First-principles data

Compound	Symmetry	System	Method	Result	observed
trigonal In3GaSe3Te	P3m1	-	PBE+D3(BJ)	lattice parameter a 4.047 Å; lattice parameter c 16.58 Å; density ρ 5.497 g/cm3; mean nearest-neighbour (NN) spacing 2.650 Å; average distance from Te to its 3 nearest neighbors 2.799 Å	-
tetragonal NbAsO5	P4/nmm	Si(As), on 1 of 4 sublattice sites	DFT (r2SCAN)	lattice parameter a 6.671 Å; lattice parameter c 4.044 Å; average of the 4 shortest interatomic distances from the doping site 1.625 Å; per-atom volume change ΔV/V_0 -1.375 %	-
trigonal Cd2HgS2Se	P3m1	Al(Hg), on 1 of 4 sublattice sites	DFT-PBE	lattice parameter a 4.258 Å; lattice parameter c 10.44 Å; average of the 4 shortest interatomic distances from the doping site 2.409 Å; per-atom volume change ΔV/V_0 -1.046 %	-
Hg3S2Te	C2	As substituting for S, 1 in 8	PBE+D3(BJ)	lattice parameter a 7.612 Å; length of lattice vector b 4.161 Å; lattice parameter c 9.820 Å; average of the 2 shortest interatomic distances from the doping site 2.537 Å; per-atom volume change ΔV/V_0 -1.219 %	-
orthorhombic Sc5InN6	Cmmm	O(N) (site 1 of 4), on 1 of 12 sublattice sites	DFT-PBE	lattice parameter a 4.544 Å; length of lattice vector b 13.60 Å; lattice parameter c 4.570 Å; average of the 6 shortest interatomic distances from the doping site 2.326 Å; per-atom volume change ΔV/V_0 -0.288 %	-
hexagonal WSSe	P-6m2	-	PBE+D3(BJ)	lattice parameter a 3.212 Å; lattice parameter c 12.45 Å	-
rhombohedral SnSbPS6	R3	-	PBE+D3(BJ)	lattice parameter a 6.219 Å; lattice parameter c 19.74 Å	-
rocksalt HfN	Fm-3m	-	DFT-PBE	lattice parameter a 4.535 Å; density ρ 13.71 g/cm3; mean nearest-neighbour (NN) spacing 2.267 Å; average distance from N to its 6 nearest neighbors 2.267 Å	a = 4.51 Å (NaCl type, powder, 302 K, X-ray diffraction), density 13.8 g/cm³ (cubic, 298 K)
scheelite ThGeO4	-	-	DFT (r2SCAN)	lattice parameter a 5.152 Å; lattice parameter c 11.55 Å; density ρ 7.990 g/cm3; mean nearest-neighbour (NN) spacing 1.873 Å; minimum nearest-neighbour distance 1.769 Å	a = 5.145 Å (scheelite type, X-ray diffraction), density 8.05 g/cm³ (scheelite (α), X-ray density)
O3-NaRhO2	-	Ru(Rh), +0.75% biaxial strain in the (0001) plane, 1/7 doping	DFT-PBEsol	lattice parameter a 3.145 Å; lattice parameter c 15.13 Å; average of the 6 shortest interatomic distances from the doping site 2.064 Å; per-atom volume change ΔV/V_0 0.028 %	-
In4Ga3P6As	Cm	C substituting for P (site 5 of 6), 1 in 12	DFT (r2SCAN)	lattice parameter a 17.62 Å; length of lattice vector b 3.965 Å; lattice parameter c 9.874 Å; average of the 4 shortest interatomic distances from the doping site 2.137 Å; per-atom volume change ΔV/V_0 -3.396 %	-
ScIn3O6	R3	-	DFT-PBEsol	lattice parameter a 5.457 Å; lattice parameter c 14.49 Å; density ρ 6.473 g/cm3; mean nearest-neighbour (NN) spacing 2.101 Å; average distance from In to its 6 nearest neighbors 2.195 Å	-
orthorhombic InGaAlAs3	Imm2	-	DFT-PBEsol	lattice parameter a 4.109 Å; length of lattice vector b 4.116 Å; lattice parameter c 17.44 Å; density ρ 4.912 g/cm3; mean nearest-neighbour (NN) spacing 2.495 Å; minimum nearest-neighbour distance 2.468 Å	-
orthorhombic MgSn2O3	Cmme	-	PBE+D3(BJ)	lattice parameter a 5.487 Å; length of lattice vector b 16.37 Å; lattice parameter c 4.674 Å; density ρ 4.899 g/cm3; mean nearest-neighbour (NN) spacing 2.113 Å; mean interlayer distance 4.675 Å	-
SmTe	P63/mmc	-	DFT (LDA)	lattice parameter a 4.393 Å; lattice parameter c 7.599 Å; density ρ 7.269 g/cm3; mean nearest-neighbour (NN) spacing 3.169 Å; minimum nearest-neighbour distance 3.169 Å	SmTe (NaCl type, Fm-3m): density 6.4391 g/cm³ (powder, 300 K, X-ray diffraction)
trigonal ZrTe2	P-3m1	-	PBE+D3(BJ)	lattice parameter a 3.876 Å; lattice parameter c 6.538 Å; density ρ 6.762 g/cm3; mean nearest-neighbour (NN) spacing 2.887 Å; mean interlayer distance 6.538 Å	a = 3.95 Å (CdI2 type), density 6.38 g/cm³